Computed values

Within r2SCAN molecular dynamics, the recoil ejection of Cu from the surface of pristine Cu(110) (kick along the outward normal to the Cu atom, which has 11 Cu-Cu bonds to the surface and lies 1.14 Å below the highest atom, 0.72 nm² cell at 0 K, one trajectory after a recoil of 5.978 eV) is found to have a restoring force F acting on the recoiling Cu atom at 13.75 fs of 1.64 eV/Å, a restoring force F acting on the recoiling Cu atom at 25.12 fs of 0.73 eV/Å, a restoring force F acting on the recoiling Cu atom at 39.34 fs of 0.17 eV/Å, a restoring force F acting on the recoiling Cu atom at 51.33 fs of 0.70 eV/Å, a restoring force F acting on the recoiling Cu atom at 66.21 fs of 1.39 eV/Å and a restoring force F acting on the recoiling Cu atom at 82.55 fs of 1.72 eV/Å.